## amorphous SiO2 with 4.1 OH per nm², band of the symmetric Si-Cl stretch of Cl bonded to Si (one mode per cell) at the reacting site after the step O-H* + SiCl4 → O-SiCl3* + HCl, 1.5 nm² cell
r²SCAN+rVV10 results
remark: one small patch, and a learned potential made the glass; the product may have lower forms; less sure, as it couples to atoms that were held
weight of the assigned motion in the band: 78 %

## amorphous InGaZnO4 surface with 6.9 OH groups per nm², band of the twist of SiH2 bonded to N and O (mixed with the C-C stretch of CH3 bonded to C; one mode per cell) at the reacting site before the step O-H* + O-SiH2(NHtBu)* → (O)2SiH2* + tBuNH2 (earlier: SiH2(NHtBu)2 binds at O-H and loses NHtBu as tBuNH2), 1.2 nm² cell
r²SCAN+rVV10 results
remark: one small patch, and a learned potential made the glass
weight of the assigned motion in the band: 46 %

## hydroxylated α-Al2O3(0001), with 15.3 bridging OH per nm², band of the antisymmetric Mo-F stretch of F bonded to Mo (mixed with the bend of OH bonded to two Al; 2 modes per cell) at the reacting site before the step O-H* + O-MoF5* → (O)2MoF4* + HF (earlier: MoF6 binds at O-H and loses F as HF), 1.4 nm² cell
r²SCAN+rVV10 results
remark: less sure, as it couples to atoms that were held
weight of the assigned motion in the band: 68 %